Calculations on a Si atom (in C2H7NSi; bonded to H and N, and to O of the surface) of the adsorbed product of the step O-SiH(NMe2)2* + H → O-SiH(NMe2)* + HNMe2 (earlier: SiH(NMe2)3 binds at O-H and loses NMe2 as HNMe2) on α-cristobalite SiO2(101) surface with 4.9 single silanol groups per nm² (areal coverage of 0.61 per square nanometer) with PBEsol ΔSCF on r²SCAN+rVV10 geometries (remark: not checked against measurements; the product may have lower forms) yield a core-level Si 2p3/2 binding-energy shift (relative to Si bonded to H and 3 N in gaseous SiH(NMe2)3) of 1.52 eV.